Calculated properties

As2Te3 in No. 12 / HSE12s / calculated E_g 0.47 eV [lab value: As2Te3 (monoclinic, C2/m): band gap = 1.0 eV (0 K)]
Mg2HgZn2Te5 in No. 160 / AM05 / calculated E_g 0.97 eV
Rb2NaTeH in P4/mmm / HSE12s / calculated E_g 1.81 eV
CuAgCoBr4 in No. 82, -1.5% uniaxial strain along [110] / r²SCAN / calculated E_g 1.21 eV
Na2In3Cl5 in No. 12 / HSE06 / calculated E_g 2.41 eV
CaLiAuAl in No. 36, on the lattice of CaMgAuAl / PBEsol / calculated E_g 0.00 eV
Mn2CoAl in No. 216, -0.5% uniaxial strain along [001] / HSE06 / calculated E_g 0.00 eV
Li4IClBr2 in No. 82 / vdW-DF-cx / calculated E_g 4.57 eV
SrYGa2 in No. 38, on the lattice of SrCaGa2 / PBEsol / calculated E_g 0.00 eV
HfThBr8 in I-4m2 / HSE06 / calculated E_g 3.57 eV
LaCO3F in No. 189 / PBEsol / calculated E_g 4.29 eV
Mo4Ru in I4/m / r²SCAN / calculated E_g 0.00 eV
Y3ZrSn2 in No. 115 / r²SCAN / calculated E_g 0.00 eV
CaZnIn5 in No. 123 / PBEsol / calculated E_g 0.00 eV
Hf3ZrN4 in Pmm2, on the lattice of Hf3TiN4 / HSE03+SOC / calculated E_g 0.00 eV
27R-SiC in No. 160, +2% uniaxial strain along [0001], other dimensions held / GFN1-xTB (tight binding) / calculated E_g 2.27 eV [lab value: unstrained SiC (hexagonal, P63mc): band gap = 3.0 eV (300 K)]